rutile GeO2 (P42/mnm), Cr on Ge's site, charge +1, spin 1/2, about D2h symmetry, nucleus: Ge with 6 O at 1.87 to 1.96 Å, 3.46 Å from the atom with the most spin, mean of 4 alike
functional: DD-PBE0 on HSE06 geometries
∫(ρ↑ − ρ↓) dV over the atom's Voronoi cell: 0.003 electrons

the aqueous cleavage of the Si-O bond of Si(OH)F2-OSiH3 (a cluster model of SiO2) by HF, 6 further explicit waters, etchant at 1 mol/L, associative path
functional: LC-ωPBE-D3(BJ)/SMD//B3LYP-D4
remark: this method missed its lab check; in ωB97M-V/SMD it lies below a neighboring minimum, so is no barrier from that side
Gibbs free energy of the second transition state (H transfer) relative to the separated reactants at 25 °C: 30.9 kJ mol⁻¹

C diffusion along the coincidence interface of Mo(110) with bcc Ta(110), matched at 9:8 surface cells, rotated by 19.5°, Ta strained by 1.1% and 1.1%
functional: DFT-PBEsol
remark: the same calculation in r2SCAN missed its lab check; an idealized interface; metastable, as the host can rebuild around the defect; the defect probably lies lower away from the interface; an atom of the conductor has entered the other material
Arrhenius activation energy for diffusion along [-111], including any point-defect formation term: 1.30 eV
Arrhenius activation energy for diffusion along [1-12], including any point-defect formation term: 1.30 eV
change in diffusion activation energy from bulk to boundary (direction of lowest activation energy): -0.04 eV
difference between grain-boundary and bulk activation energies plus segregation energy (lowest-barrier direction): -1.17 eV

Si–Ge bond cleavage in SiH2(OH)-GeH3 (SiGe cluster model) by OH⁻ and N(CH3)4⁺ in aqueous solution, explicit solvation by 3 extra waters, 1 molar etchant in preassociated form, associative channel
functional: PBE0-D3(BJ)/SMD//B3LYP-D4
remark: this method missed its lab check
free energy of the pre-reaction complex with respect to the isolated reactants at 25 °C: -24.5 kJ mol⁻¹
Gibbs free energy of the first transition state (Si-O bond formation and H transfer) relative to the separated reactants at 25 °C: 27.2 kJ mol⁻¹
Gibbs free energy of the first intermediate (adduct) relative to the separated reactants at 25 °C: 1.1 kJ mol⁻¹
ΔG_TS2 relative to the free reactants (Si-Ge breaking, T = 25 °C): 3.3 kJ mol⁻¹
ΔG of the second intermediate vs. separated reactants (bond broken, new group bound to the center, 25 °C): -35.9 kJ mol⁻¹
G_rel of the 3rd TS (H transfer, T = 25 °C, zero at separated reactants): -23.0 kJ mol⁻¹

anatase TiO2, Ni_Ti, charge +2, spin 1, about C2 symmetry, nucleus: Ni with 6 O at 1.84 to 1.86 Å, part of the defect, 1.84 Å from the atom with the most spin
functional: r2SCAN on HSE06 geometries
remark: transition-metal guests' couplings missed their lab check; a lower, rearranged state exists
isotropic ⁶¹Ni hyperfine interaction: 19.6 MHz
⁶¹Ni anisotropic hyperfine coupling (A_∥ − A_iso)/2: 6.48 MHz

bare RuAl(110), ordered monolayer of the carboxylic acid C19H38O2 (R-COOH → RCOO* + ½ H2, R = octadecyl), 3.99 molecules per nm², 1 per cell
functional: r2SCAN+rVV10 on rev-vdW-DF2 geometries
remark: this kind of calculation missed its lab check; r2SCAN+rVV10's magnetism here may be an artefact; such changes were mostly too negative
ΔWF upon coating: -1.48 eV

shorted FeCAP made of (001)-oriented Pca21 Hf0.5Zr0.5O2 and V(111) electrodes, 8 cation planes thick, ordered alloy, bcc V strained to fit the film, abrupt single-domain model, polarization counted from cubic fluorite, at the interface that the polarization points toward
functional: r2SCAN+rVV10
remark: not checked against measurements; an electrode reconstructed; the film reconstructed here
areal density of Zr(film)–V(electrode) contacts: 21.5 per nm²
shortest Zr(film)–V(electrode) distance: 2.94 Å
mean interfacial bond length between film Zr and electrode V: 3.30 Å

Ta at the Σ9 (111)/(-1-15)[1-10] asymmetric tilt grain boundary in fcc Cu, sitting substitutionally on Cu positions, solute excess counted as 3.01 solute atoms per nm²
functional: r2SCAN + Landauer transport
remark: this method missed its lab check on pure metals' clean boundaries; a lower structure may exist; the solute changed the boundary's structure; may not be converged
change in specific resistance relative to the clean grain boundary: 0.3 fΩ m²
area-normalized resistance: 0.443 fΩ m²
average probability that an electron coming from the (111) grain is reflected: 32.8 %
average probability that an electron coming from the (-1-15) grain is reflected: 33.7 %
Landauer conductance divided by cross-sectional area: 0.7500 ×10¹⁵ S/m²

wurtzite GaN (P6_3mc, No. 186), Be_Ga-Ca_Ga associate, μ_tot(q = +1) = 1 μB, μ_tot(q = 0) = 0 μB
functional: HSE06 + one-dimensional multiphonon theory
remark: such values missed their lab check badly, and real capture can be far faster
hole capture cross section by direct multiphonon emission at 300 K for the defect in charge state 0: 4.9e-16 cm²
hole capture cross section by direct multiphonon emission at 150 K for the defect in charge state 0: 3.6e-16 cm²
hole capture cross section by direct multiphonon emission at 450 K for the defect in charge state 0: 6.2e-16 cm²
nonradiative hole capture coefficient at 300 K, direct multiphonon emission, for a centre initially in charge state 0: 4.9e-09 cm³/s
activation energy of the hole capture cross section near 300 K for charge state 0: 0.02 eV

amorphous 2:3:1 indium-gallium-zinc oxide, O atom (bonded to 1 In, 1 Ga and 1 Zn at 1.82 to 2.07 Å), quenched structure 4, no defects
functional: HSE06 on r2SCAN geometries
remark: such values missed their lab check; a learned potential made the glass; the sign means little, as η is near 1
electric quadrupole coupling constant C_Q of the O-17 nucleus: -5.70 MHz

gas-phase abstraction Al(CH3CH(CH3)O)(CH3)2 + F → Al(CH3C(CH3)O)(CH3)2 + HF
functional: PBE0-D3(BJ)//ωB97X-D3(BJ)
remark: the same calculation in ωB97M-V missed its lab check on activation energies; the saddle lies below the separated products
ΔH‡(298 K) relative to separated reactants on the doublet surface: -251.3 kJ mol⁻¹

diamond cubic Si (Fd-3m, No. 227), Ga_Si-Se_Si associate, μ_tot(q = +1) = 0 μB, μ_tot(q = 0) = 1 μB
functional: DD-r2SCAN
remark: such barriers missed their lab check, and real ones can be far lower
Marcus barrier for electron capture in charge state +1: 0.27 eV

amorphous oxide of In and Zn in the atomic ratio 1:3, Zn atom (bonded to 4 O; 2.92 Å from the defect) at an O vacancy with one H 3.2 Å away (charge -1; as H on metal; the missing O was bonded to 4 Zn; the metals nearest to the vacant site are Zn at 1.5 Å, Zn at 1.6 Å, Zn at 2.0 Å, Zn at 2.7 Å and Zn at 3.2 Å)
functional: LAK on r2SCAN geometries
remark: such values missed their lab check; a learned potential made the glass; it may ionize in a larger cell; metals trap two of the electrons, and in HSE06 such forms are almost never as stable as charge +1
⁶⁷Zn NMR quadrupolar coupling parameter C_Q: 17.7 MHz

amorphous 1:3:2 indium-gallium-zinc oxide, Ga atom (with a share of the trapped electrons; neighbours O at 1.88, 1.90 and 2.03 Å; nearest metal Zn at 2.47 Å; 1.57 Å from the defect) at an O vacancy with one H 3.9 Å away (charge -1; as H on metal; the missing O was bonded to 1 Ga and 3 Zn; the metals nearest to the vacant site are Ga at 1.6 Å, Zn at 1.6 Å, Ga at 2.0 Å, Ga at 3.2 Å and Ga at 3.3 Å)
functional: LAK ΔSCF on r2SCAN geometries
remark: not checked against measurements; a learned potential made the glass; it may ionize in a larger cell; metals trap two of the electrons, and in HSE06 such forms are almost never as stable as charge +1; without the cell's charged background, about 0.2 eV higher per unit of positive charge
Ga 2p core-level binding energy shift relative to the Ga average in the defect-free film: -0.85 eV

W on Ga's site near the interface of amorphous Al2O3 on amorphous InGaZnO4, 0.6 Å into the amorphous InGaZnO4 from interface 2, at a site bonded to 5 O
functional: TASK
remark: one site in one model; shallow levels aren't counted
lowest-formation-energy charge state with the Fermi level at the valence band edge of amorphous InGaZnO4: 3 e
defect charge state with the Fermi level at the conduction band edge of amorphous InGaZnO4: 2 e

interstitial O in loosely packed, low-density amorphous InGaZnO4 (5.53 g/cm³), at a site where it rests at charge 0 as a peroxide ion, with O bonded to Zn at 2.00 Å, In at 2.16 Å, and O bonded to Zn at 2.06 Å, Zn at 2.11 Å, In at 2.28 Å
functional: DFT-r2SCAN
remark: a learned potential made the glass; not checked against measurements, and a related check on crystals missed; a single hole may be bound too weakly; one site in one model
E_c − ε(0/−): 0.54 eV
ε(0/−) − E_v: 0.85 eV

gas-phase dissociative ionization e⁻ + ZrCl3(hmds) → ZrCl2(hmds)⁺ (rearranged) + Cl + 2 e⁻, hmds: bis(trimethylsilyl)amido
functional: ωB97M-V//ωB97X-D3(BJ)
remark: not checked against measurements
minimum energy thermochemically required for the reaction at 0 K: 10.60 eV

monoclinic ZrO2, La_Zr-Ta_Zr associate, net charge 0 e
functional: DFT-r2SCAN
Bader charge of one O atom 3.1 Å from the defect center: -1.33 e
Bader charge of one O atom 3.3 Å from the defect center: -1.35 e
Bader charge of one O atom 3.4 Å from the defect center: -1.33 e
Bader charge of one O atom 3.6 Å from the defect center: -1.35 e
Bader charge of one O atom 3.8 Å from the defect center: -1.33 e
Bader charge of one O atom 4.1 Å from the defect center: -1.35 e

*CH3OH → *CH3 + *OH on the Al-terminated (100) facet of NiAl
functional: harmonic transition-state theory on r2SCAN+rVV10//rev-vdW-DF2
remark: the same calculation in rev-vdW-DF2 missed its lab check on barriers; may include the slab's own magnetism
decadic logarithm of the forward rate coefficient in s⁻¹ at 200 °C: 5.8
decadic logarithm of the forward rate coefficient in s⁻¹ at 300 °C: 7.4
decadic logarithm of the forward rate coefficient in s⁻¹ at 400 °C: 8.5
log10 of the reverse rate constant in s⁻¹ at 300 °C, per site at unit coverages: -14.8
log10 of the reactive sticking probability at 300 °C: -0.1

gaseous Y(MeCp)2, name: bis(methylcyclopentadienyl)yttrium
functional: binary-encounter-Bethe (BEB) theory on G0W0 levels//ωB97X-D3(BJ)
remark: not checked against measurements
total electron-impact ionization cross section Q_ion(8 eV): 1.86 Å²
total electron-impact ionization cross section Q_ion(10 eV): 3.82 Å²
total electron-impact ionization cross section Q_ion(12 eV): 5.91 Å²
total electron-impact ionization cross section Q_ion(15 eV): 9.96 Å²
total electron-impact ionization cross section Q_ion(20 eV): 17.4 Å²
total electron-impact ionization cross section Q_ion(30 eV): 27.6 Å²

hydroxylated (101) face of α-cristobalite (SiO2) bearing 4.9 Q³ silanols per nm², etch step (*NH)SiF(CH3)2 + H2O(g) → *NH2 + SiF(CH3)2(OH)(g) (H2O breaking the last Si-N back bond), simulation cell of 1.63 nm²
functional: HSE06-D3(BJ)//r2SCAN+rVV10 with a CCSD(T) cluster correction
remark: not checked against measurements
pre-reaction adsorption energy (negative = favorable): -0.51 eV
energy of the separated products relative to the separated reactants: 0.00 eV
E(adsorbed products) − E(separated reactants): -0.62 eV
E_des of the gaseous product: 0.63 eV

clean Ru(0001) surface, band of the antisymmetric deformation of CH3 bonded to C (4 modes per cell) at the reacting site after the step ZnEt* → Zn* + Et* (earlier: ZnEt2 dissociates at its bond to Et), in-plane cell area of 1.0 nm²
functional: rev-vdW-DF2
remark: such values missed their lab check in r2SCAN+rVV10; the product may have lower forms
intensity-weighted band center in the harmonic approximation: 1422 cm-1

otherwise H-passivated C(111) diamond surface, reaction PH3(g) → PH2* + H* (dissociative adsorption) at two neighbouring top atoms (bare C and bare C), A = 0.88 nm² per surface cell
functional: r2SCAN+rVV10
remark: its electronic state is in doubt
R(P-C) in the transition-state geometry, new bond: 3.92 Å
R(H-C) in the transition-state geometry, new bond: 1.84 Å
R(P-H) in the transition-state geometry, bond broken: 1.49 Å
lower limit of the transition-state imaginary frequency: 55 cm-1

IrSi (Pnma, No. 62), freestanding 1.88 nm thick membrane with (001) surface orientation, made, atomic layers: 24, termination: Si on Ir (both surfaces), as-cut outer layer spacing: 0.89 Å
functional: RPBE on rescaled r2SCAN geometries
remark: not checked against measurements
energy per atom relative to the bulk crystal at 0 K: 0.189 eV atom⁻¹
(E − E_bulk)/A at 0 K (A the nominal surface area): 1.98 J/m²